{"formula": "tetragonal Sr₂GeVO₆ (310)", "sg": "I4/mmm, tetragonal", "xc": "r2SCAN", "surface energy γ [J/m2]": 0.93}
{"formula": "calcium metagermanate perovskite (001)", "sg": "Pnma, orthorhombic", "xc": "r2SCAN", "surface energy γ [J/m2]": 1.33}
{"formula": "Li2HoYTe4", "sg": "P-3m1", "case": "(01-14) surface", "xc": "r2SCAN+rVV10", "surface energy γ [J/m2]": 0.51}
{"formula": "cubic Li₆MgO₄ (331)", "sg": "Fd3̄m, cubic", "xc": "r2SCAN", "surface energy γ [J/m2]": 1.01}
{"formula": "Rh2InGa", "sg": "Fm-3m", "case": "(221) surface", "xc": "r2SCAN", "surface energy γ [J/m2]": 1.40}
{"formula": "rhombohedral MgSc₂SnO₆ (011̄5)", "sg": "R3̄, rhombohedral", "xc": "r2SCAN", "surface energy γ [J/m2]": 1.32}
{"formula": "tetragonal SrCaCuScO₃S (102)", "sg": "P4/nmm, tetragonal", "xc": "r2SCAN", "surface energy γ [J/m2]": 0.82}
{"formula": "monoclinic FeTaSb₇(BF₄)₇F₃₆ (111̄)", "sg": "Pm, monoclinic", "xc": "r2SCAN+rVV10", "surface energy γ [J/m2]": 0.18}